{"compound": "Ca2MoO5", "space_group": "C2", "system": "holes", "method": "HSE06 + spin-orbit coupling", "(S²σ/τ)_max at T = 300 K [×10¹⁰ W/(m K² s)]": 15, "(S²σ/τ)_max at T = 600 K [×10¹⁰ W/(m K² s)]": 29, "(S²σ/τ)_max at T = 900 K [×10¹⁰ W/(m K² s)]": 34}
{"compound": "SrCeO3", "space_group": "Pnma", "system": "holes in the valence band", "method": "HSE06 + spin-orbit coupling", "(S²σ/τ)_max at T = 300 K [×10¹⁰ W/(m K² s)]": 14, "(S²σ/τ)_max at T = 600 K [×10¹⁰ W/(m K² s)]": 25, "(S²σ/τ)_max at T = 900 K [×10¹⁰ W/(m K² s)]": 28}